Calculated properties

trigonal scandium hafnium nitride ScHf2N3 (P-3m1)
functional: PBEsol
mean atomic volume: 11.3 Å³ per atom

orthorhombic Al4GaAs4Sb (Imm2)
functional: PBEsol
polycrystalline longitudinal sound velocity: 5.310 km s⁻¹
v_t (polycrystal): 2.994 km s⁻¹
Debye temperature from elastic wave velocities: 343.4 K